DFT results

Within r2SCAN+SOC, the (1 1 0) face of Sn₂InAg [P4/mmm, no. 123] (11.7 Å thick) is found to have a density of states within about 0.2 eV of the Fermi level of 0.425 states/eV per atom. Within PBEsol, the (010) surface of TaTe2Br2 [C2/m] (12.5 Å film) is found to have a density of states within about 0.2 eV of the Fermi level of 0.380 states/eV per atom. Within r²SCAN, the (1 0 1) face of In₄AgRh₅ [P4/mmm, no. 123] (9.4 Å thick) is found to have a density of states within about 0.2 eV of the Fermi level of 0.558 states/eV per atom. Within LDA, a (10-10) film of CrGe (~12 Å thick, outermost Ge replaced by Pb) is found to have a density of states within about 0.2 eV of the Fermi level of 0.942 states/eV per atom and a largest spin moment on one atom of 0.000 μB. Within HSE06, Ni₄Rh [I4/mmm, no. 139] (remark: doubtful: the run may have ended in a false, metastable or unconverged electronic or spin state) is found to have a density of states within about 0.2 eV of the Fermi level of 0.445 states/eV per atom, a spin polarisation near the Fermi level of -46.98 % and a largest spin moment on one atom of 1.084 μB. Within r²SCAN, the (0 0 1) face of CuCaP₂ [Cmcm, no. 63] (12.8 Å thick) (remark: doubtful: the cells may differ in a second way, such as a distortion that only some of them made, so their differences needn't come from the stated change) is found to have a density of states within about 0.2 eV of the Fermi level of 0.178 states/eV per atom. Within LDA, the (10-11) surface of Co2PtNi2 [R-3m] (8.9 Å film) is found to have a density of states within about 0.2 eV of the Fermi level of 1.422 states/eV per atom, a spin polarisation near the Fermi level of -72.76 % and a largest spin moment on one atom of 1.932 μB. Within MS-B86bl, the (1 0 0) face of InPtRh₂ [I4/mmm, no. 139] (6.0 Å thick) is found to have a density of states within about 0.2 eV of the Fermi level of 1.183 states/eV per atom. SrRu2Ge2 [I4/mmm] was studied in r2SCAN-L, where its density of states within about 0.2 eV of the Fermi level equals 0.425 states/eV per atom. Within PBEsol, the (1 0 0) face of AlCuCa [Pnma, no. 62] (7.0 Å thick) (remark: doubtful) is found to have a density of states within about 0.2 eV of the Fermi level of 0.480 states/eV per atom. The (11-20) surface of Ni3C [P6322] (6.8 Å film) was studied in HISS, where its density of states within about 0.2 eV of the Fermi level equals 0.324 states/eV per atom. Within LDA, the (001) surface of ZrCoSi [Pnma] (17.6 Å film) is found to have a density of states within about 0.2 eV of the Fermi level of 0.818 states/eV per atom. The (0001) face of CrBa₃N₃ [P6₃/m, no. 176] (13.5 Å thick) was studied in WC, where its density of states within about 0.2 eV of the Fermi level equals 0.225 states/eV per atom. Within r²SCAN, the (0 0 1) face of IrBaAs₂ [Cmcm, no. 63] (4.5 Å thick) is found to have a density of states within about 0.2 eV of the Fermi level of 0.502 states/eV per atom. Within r²SCAN, Ti8In [I4/mmm] is found to have a density of states within about 0.2 eV of the Fermi level of 1.063 states/eV per atom. The (010) surface of SrZnSn2 [P21/m] (9.0 Å film) was studied in HSE06 (remark: doubtful), where its density of states within about 0.2 eV of the Fermi level equals 0.265 states/eV per atom.